{"formula": "first intermediate, Ga-P oxidation of Ga(OH)2(H2O)-PH2 (GaP cluster) by H2O2, aq.", "case": "2 further explicit waters, etchant at 1 mol/L, multistep oxidation; at this point: with the bond whole and a new group other than water on the metal", "xc": "B3LYP-D4/C-PCM", "Ga–P(leaving group) distance [Å]": 2.327}